First-principles data

monoclinic HfO2 (space group P21/c), interstitial Co, net spin 2 μB at charge +1 and 1 μB at charge 0, in a metastable form at charge 0; HSE06 + one-dimensional multiphonon theory (remark: near or past the s-wave limit, so it only shows fast capture; such values missed their lab check badly, and real capture can be far faster); direct multiphonon electron capture cross-section at 300 K, charge state +1: 4.2e-13 cm²; direct multiphonon electron capture cross-section at 150 K, charge state +1: 9.6e-13 cm²; direct multiphonon electron capture cross-section at 450 K, charge state +1: 2.4e-13 cm²; electron trapping coefficient at 300 K via direct multiphonon emission, trap charge state +1 prior to capture: 3.9e-06 cm³/s; Ea of the electron capture cross section around 300 K, defect initially in charge state +1: -0.03 eV